1. free-standing (110) slab of tetragonal (P42/nmc) ZrO2 with 6 cation layers, indexed on a 3.6 × 3.6 × 5.2 Å cell, with 2 NH3 taken up on each face per 26 Å² cell: PBEsol on r2SCAN+rVV10 geometries (remark: not checked against measurements; the bare film is only metastable; it may have no barrier to the lower form; only metastable) adsorption energy per NH3 relative to the bare film (negative if favorable) -0.902 eV
2. free-standing (001) slab of tetragonal (P42/nmc) Hf0.5Zr0.5O2 with 6 cation layers, indexed on a 3.6 × 3.6 × 5.2 Å cell, Hf and Zr in alternate planes, with 1 × (O replaced by 2 F) on each face per 26 Å² cell: r2SCAN on r2SCAN+rVV10 geometries (remark: not checked against measurements; the film left that phase as it relaxed, and what it became depends on the search; the bare film is only metastable) formation energy of the F-substituted slab from the clean slab and HF with loss of H2O, per O replaced by 2 F (negative if favourable) -2.892 eV
3. freestanding HfO2 membrane with (101) faces and 8 cation layers, derived from the polar oIII polymorph (Pca2_1), polar axis c, with 3 H2O taken up on each face and 1 × (H⁺ taken off on the positive face and H⁺ added on the negative face) per 36 Å² cell: r2SCAN on r2SCAN+rVV10 geometries (remark: not checked against measurements; the bare film is only metastable) total adsorption energy E_ads of H2O per cell, referenced to the clean film (negative = exothermic) -10.218 eV